Simulation summary

PBE0-D3(BJ) run on gaseous ZnMePh finished: interatomic distance between the central zinc atom and the carbon atom of the ligand = 1.921 angstrom, intrinsic atomic orbital charge on the central Zn = 1.18 e, QTAIM charge on the central Zn = 0.83 e
rev-vdW-DF2//r²SCAN+rVV10 run on H/Ge(110) at a coverage of one H on every top-layer Ge atom, etch step (*Ge)(*GeH)2GeH + HBr(g) → (*Ge)(*GeH)2GeBr + H2(g) (HBr replacing H), simulation cell of 1.36 nm² (remark: not checked against measurements) finished: adsorption energy E_ads before reaction (negative = exothermic) = -0.17 eV, ΔE (separated reactants → separated products) = -0.95 eV, energy change on forming the adsorbed products from the separated reactants = -0.35 eV